DFT results

r2SCAN run on Y2TiIr2 [C2/c, no. 15] finished: yttrium electric field gradient (Vzz) = 5.76 ×10²¹ V/m², η of the EFG at Y = 0.94, titanium electric field gradient (Vzz) = -5.30 ×10²¹ V/m², η of the EFG at Ti = 0.50, absolute value of the nuclear quadrupole coupling constant of titanium = 31.7 MHz, frequency of the uppermost Ti NQR line = 6.61 MHz
r2SCAN run on MgAg7Zn4 [P-1, no. 2] finished: magnesium electric field gradient (Vzz) = 0.43 ×10²¹ V/m², η of the EFG at Mg = 0.56, absolute value of the nuclear quadrupole coupling constant of magnesium = 2.07 MHz, frequency of the uppermost Mg NQR line = 0.587 MHz
r2SCAN+U+rVV10 run on Rb2SrMnI6 [R-3] finished: rubidium electric field gradient (Vzz) = 1.97 ×10²¹ V/m², η of the EFG at Rb = 0.00, absolute value of the nuclear quadrupole coupling constant of rubidium = 6.37 MHz, frequency of the uppermost Rb NQR line = 3.18 MHz, strontium electric field gradient (Vzz) = 1.55 ×10²¹ V/m², η of the EFG at Sr = 0.00
r2SCAN+rVV10 run on CsLa2CuTeSe3 [Cmcm, no. 63] finished: cesium electric field gradient (Vzz) = 3.65 ×10²¹ V/m², η of the EFG at Cs = 0.57, absolute value of the nuclear quadrupole coupling constant of cesium = 0.302 MHz, frequency of the uppermost Cs NQR line = 0.063 MHz, lanthanum electric field gradient (Vzz) = 2.36 ×10²¹ V/m², η of the EFG at La = 0.74
r2SCAN+rVV10 run on K4Au2SbAs [Amm2, no. 38] finished: antimony electric field gradient (Vzz) = -15.1 ×10²¹ V/m², η of the EFG at Sb = 0.13, absolute value of the nuclear quadrupole coupling constant of antimony = 198 MHz, frequency of the uppermost Sb NQR line = 59.2 MHz, arsenic electric field gradient (Vzz) = -9.76 ×10²¹ V/m², η of the EFG at As = 0.23
r2SCAN+rVV10 run on SrTeS2 [C2/c, no. 15] finished: strontium electric field gradient (Vzz) = -3.48 ×10²¹ V/m², η of the EFG at Sr = 0.82, absolute value of the nuclear quadrupole coupling constant of strontium = 25.7 MHz, frequency of the uppermost Sr NQR line = 4.04 MHz, tellurium electric field gradient (Vzz) = -102 ×10²¹ V/m², η of the EFG at Te = 0.27
r2SCAN run on LaNiSi [I41md] finished: lanthanum electric field gradient (Vzz) = -5.79 ×10²¹ V/m², η of the EFG at La = 0.88, absolute value of the nuclear quadrupole coupling constant of lanthanum = 28.8 MHz, frequency of the uppermost La NQR line = 5.67 MHz, nickel electric field gradient (Vzz) = 6.25 ×10²¹ V/m², η of the EFG at Ni = 0.27
r2SCAN run on K14ZnGe16 [Pmn21, no. 31] finished: zinc electric field gradient (Vzz) = -8.46 ×10²¹ V/m², η of the EFG at Zn = 0.32, absolute value of the nuclear quadrupole coupling constant of zinc = 25.0 MHz, frequency of the uppermost Zn NQR line = 7.34 MHz